Crystal & Space group & System & Functional & Calculated lowest direct band-gap energy E$_{dir}$ [eV] \\
\hline
Ge$_{3}$SiO$_{8}$ & P2/m & - & PBE0@PBE & 5.002 \\
Bi5SbSeTe8 & - & sheet, +1% biaxial strain in its plane & HSE06@PBE & 1.348 \\
Li$_{4}$InVO$_{6}$ & Cm & -0.5% isotropic strain within the (001) plane & LAK & 2.891 \\
cubic potassium hexachlorostannate & Fm$\bar{3}$m & - & WC & 2.410 \\